First-principles data

Task: estimate the r²SCAN result for the bcc W Σ57 (774)[1-10] symmetric tilt grain boundary (remark: not checked against measurements).
Answer: work of separation (W_sep) 4.86 J m⁻²

Q: What does rev-vdW-DF2//r²SCAN+rVV10 give for MoO2Cl2 adsorbed on a full inhibitor layer of (dimethylamino)trimethylsilane (bound by SiMe3(NMe2) + H* → SiC3H9* + C2H7N; 2.0 per nm²) on beta-Si3N4 (0001) with 6.0 OH and 6.0 NH groups per nm² (1.50 nm² cell) (remark: not checked against measurements; the slab has a lower form)?
A: The ΔE_ads for the molecularly adsorbed state (negative = stable) is -0.29 eV.

Task: estimate the optB88-vdW//rev-vdW-DF2 result for splitting of chemisorbed SiFI3 into adsorbed SiI3 and a fluorine adatom on Si-terminated Mo3Si(110) (remark: not checked against measurements).
Answer: ΔE_rxn (species adsorbed separately) -0.05 eV

Task: estimate the PBEsol (partly with r²SCAN force constants) + T-matrix and Boltzmann transport result for a potassium substitutional on gallium in GaN (charge -2, no free-carrier scattering, averaged over directions) (remark: the same calculation in r2SCAN missed its lab check on dopants that give free carriers; the defect's scattering is probably a little low).
Answer: number density of defects degrading the 300 K lattice thermal conductivity by 10% 4.1e+18 cm^-3 and number density of defects degrading the 300 K lattice thermal conductivity by 50% 6e+19 cm^-3

Q: What does r²SCAN+rVV10 give for a free-standing α-PbO2-type (Pbcn) TiO2(001) slab with 6 cation layers (indexed on a 4.5 × 5.5 × 4.9 Å cell, bare) (remark: not checked against measurements; these methods wrongly put other TiO2 phases below rutile)?
A: The relative energy E_rel (bulk P42/mnm rutile = 0) is 373.7 meV per cation and the bulk energy of the corresponding polymorph with respect to rutile (P42/mnm) is -26.6 meV per cation.

Q: What does harmonic transition-state theory on rev-vdW-DF2 give for the reaction Ti(CH3)Br3* + H* → TiBr3* + CH4* on Al-terminated Al3Ti(110) (remark: this method missed its lab check on barriers; the program warned about an electronic state)?
A: The log10 k_b (s⁻¹ per site, unit coverages) at 300 °C is 0.3.

Task: estimate the harmonic transition-state theory on rev-vdW-DF2 result for cyclo[C(O)CCHCH2CCHCHCH2]* + * → cyclo[C(O)CCHCHCCHCHCH2]* + H* over Rh(211) (remark: this method missed its lab check on barriers).
Answer: log₁₀ of the forward rate constant k_f (s⁻¹) at 200 °C 8.6, log₁₀ of the forward rate constant k_f (s⁻¹) at 300 °C 9.4, log₁₀ of the forward rate constant k_f (s⁻¹) at 400 °C 9.9 and log10 k_b (s⁻¹ per site, unit coverages) at 300 °C 5.1

Q: What does transition-state theory on optB88-vdW//r²SCAN+rVV10 (no better than guessing on published processes) give for the initial uptake of Mo(CO)6 after the inhibitor butyl(dimethylamino)dimethylsilane (100 Pa; a layer with a one-molecule gap in each cell wherever it stays) on clean W(110) vs. a-Si3N4 bearing 4.3 NH2/nm² and 4.3 NH/nm² (precursor at 10 Pa) (remark: r2SCAN+rVV10 missed its lab check on sticking probabilities; first steps on ideal surfaces, not a film's selectivity; one patch of a glass that a learned potential made; the slab has a lower form; this approach missed its lab check on selectivity; uptake on W(110) is rough)?
A: The orders of magnitude by which uptake on W(110) is faster than on Si3N4 at 150 °C is 10.4, the orders of magnitude by which uptake on W(110) is faster than on Si3N4 at 250 °C is 9.2 and the orders of magnitude by which uptake on W(110) is faster than on Si3N4 at 350 °C is 8.4.